Calculated properties

- cyclo[C(CHCH3)CHCHCHCH]_ad + O_ad → cyclo[C(CHCH2)CHCHCHCH]_ad + OH_ad on the (111) surface of Rh: harmonic transition-state theory on rev-vdW-DF2 (remark: this method missed its lab check on barriers) log10 of the forward rate constant in s⁻¹ (200 °C, per site at unit coverages) 0.0, log10 of the forward rate constant in s⁻¹ (300 °C, per site at unit coverages) 2.2, log10 of the forward rate constant in s⁻¹ (400 °C, per site at unit coverages) 3.8, log10 of the backward rate constant in s⁻¹ (300 °C, per site at unit coverages) 3.3
- bare rutile SnO2(110), reaction Sn* + WF6(g) → [1 W in Sn's place, with 2 F adsorbed]* + SnF4(g) at a top Sn atom (originally bonded to 5 O), 1.29 nm² cell: ωB97M-V//r²SCAN+rVV10 (remark: not checked against measurements; sensitive to the slab's thickness) reaction energy of the conversion 0.90 eV
- CuAu-I ordered InGaAs2 (P-4m2), Ru on Ga's site, an ordered alloy, in its lowest form at each charge: DD-r²SCAN (remark: not checked against measurements) relaxation volume (charge +1, Fermi level at the valence band top) -2.9 Å³, relaxation volume (charge +1, Fermi level at the conduction band bottom) 13.0 Å³, slope of the formation energy with tensile biaxial strain in the (001) plane (charge +1, Fermi level at the valence band top) -17 meV/%, slope of the formation energy with tensile strain under uniaxial stress along [100] of the tetragonal cell (charge +1, Fermi level at the valence band top) -8 meV/%
- an extra Ba atom in amorphous Al2O3, charge +2, mean over cells' lowest sites: r2SCAN (remark: a learned potential made the glass) Bader charge of Ba 1.59 e, net spin moment 0 μB
- Al (Fm-3m), pair of substitutional copper (replacing aluminum) and interstitial oxygen atoms, supercell, N_sites = 108: RPBE on rescaled r²SCAN geometries (remark: not checked against measurements; takes r2SCAN's k-mesh correction, which is too large for this functional; may not be converged with the k-mesh; only an order of magnitude, with no vibrational entropy) log10 of the equilibrium pairing constant (the pairs' concentration over the product of the lone atoms', all per host atom, in dilute solution at 100 °C) 1.8, log10 of the equilibrium pairing constant (the pairs' concentration over the product of the lone atoms', all per host atom, in dilute solution at 400 °C) 1.6
- Mn on the Al site at the Σ3 (112)[1-10] symmetric tilt grain boundary of CsCl-type RuAl, boundary loaded with 2.29 solute atoms per nm²: LDA + Landauer transport (remark: the same calculation in r2SCAN missed its lab check on pure metals' clean boundaries; what a magnetic solute adds depends strongly on the functional; the functionals differ on the solute's moment; may not be converged) specific resistance of one spin channel alone (spin up) 2.16 fΩ m², specific resistance of one spin channel alone (spin down) 1.63 fΩ m²
- bond cleavage in Ta(NH2)I* yielding Ta(NH)I* + H* on ε-TaN(10-11) terminated by N atoms: harmonic transition-state theory on r²SCAN+rVV10//rev-vdW-DF2 (remark: the same calculation in rev-vdW-DF2 missed its lab check on barriers) log10 of the forward rate constant in s⁻¹ (200 °C) 5.2, log10 of the forward rate constant in s⁻¹ (300 °C) 6.5, log10 of the forward rate constant in s⁻¹ (400 °C) 7.5, log10 of the backward rate constant in s⁻¹ (300 °C, per site at unit coverages) -3.8
- amorphous In-Ga-O with In:Ga = 1:5, In atom (bonded to 5 O; to 6 O without the defect; 2.55 Å from the defect) at an O vacancy holding two H (charge +2; as one H on metal and a hydroxyl; the missing O was bonded to 1 In and 3 Ga; nearest metals Ga at 1.9 Å, Ga at 2.2 Å, Ga at 2.3 Å, In at 2.5 Å and Ga at 3.6 Å): r2SCAN (remark: such values missed their lab check, which had only other elements; a learned potential made the glass) quadrupole coupling C_Q of ¹¹⁵In -150 MHz, field-gradient asymmetry η 0.73
- dissociative electron attachment to gas-phase TiCl3(NH2) producing TiCl3⁻ and NH2: B2GP-PLYP-D3(BJ)//ωB97X-D3(BJ) (remark: not checked against measurements) thermochemical threshold energy at 0 K 1.51 eV
- reactant complex of the gas-phase ligand exchange IrCp(CO)2 + Al(CH3)3 → Ir(CH3)(CO)2 + Al(CH3)2Cp, singlet state: r²SCAN-D4//ωB97X-D3(BJ) (remark: not checked against measurements) enthalpy at 298 K relative to the separated reactants -59.9 kJ/mol
- single gas-phase pair of neutral Sr and Xe atoms, lowest electronic state obtained, classical binary collision, repulsive part of the potential only, energy in the centre-of-mass frame: scalar-relativistic MP2 (remark: not checked against measurements) momentum-transfer cross section (at 100 eV) 6.25 Å², momentum-transfer cross section (at 300 eV) 3.66 Å², momentum-transfer cross section (at 1000 eV) 1.91 Å², momentum-transfer cross section (at 3000 eV) 1.01 Å²
- MoSi2 (I4/mmm): r2SCAN (remark: not checked against measurements) bulk ballistic conductance per area at 300 K (along [001]) 0.120 ×10¹⁵ S/m²
- gas-phase reaction Si(CH3)3(N(CH3)2) + Si(CH3)(OSiH3)3 → Si(CH3)4 + Si(OSiH3)3(N(CH3)2), second reactant: a molecular model of a methyl; surface modeled: a low-k organosilicate: PBE0-D3(BJ)//ωB97X-D3(BJ) (remark: not checked against measurements) reaction enthalpy at 298 K -8.7 kJ/mol
- Si (Fd-3m), periodically ordered alloy containing 1 In_Si per 16 Si lattice sites, Si15In (F-43m), uncharged cell, stretched in the [111] direction with all other strains free to relax: r2SCAN strain energy (at 1% tensile strain) 0.8 meV/atom, strain energy (at 2.5% tensile strain) 5.0 meV/atom, strain energy (at 5% tensile strain) 20.6 meV/atom, strain energy (at 7.5% tensile strain) 47.5 meV/atom, strain energy (at 10% tensile strain) 84.9 meV/atom, strain energy (at 12.5% tensile strain) 131.2 meV/atom
- reaction step from MoCl4* and BH2* to MoCl3* and BH2Cl* on the Mo(321) facet: optB88-vdW//rev-vdW-DF2 (remark: the same calculation in rev-vdW-DF2 missed its lab check; the barrier may be too low, as DFT didn't follow the whole path; a much lower path may exist; only an estimate, as no saddle converged; a reactant or product has no intact minimum) activation barrier from the separately adsorbed reactants 1.99 eV
- clean Si(001)-2×1, with its top layer of Sb, neutral C atom on Si's site, 2.36 nm² cell: ωB97M-V//r²SCAN+rVV10 (remark: r2SCAN+rVV10 missed its lab check) segregation energy from the ninth atomic layer to the third atomic layer (between the dimer rows) (negative if favourable) 0.35 eV, segregation energy from the ninth atomic layer to the third atomic layer (under a dimer row) (negative if favourable) -0.75 eV, segregation energy from the ninth atomic layer to the fourth atomic layer (between the dimer rows) (negative if favourable) 0.22 eV, segregation energy from the ninth atomic layer to the fourth atomic layer (under a dimer row) (negative if favourable) -0.48 eV, segregation energy from the ninth atomic layer to the sixth atomic layer (negative if favourable) -0.03 eV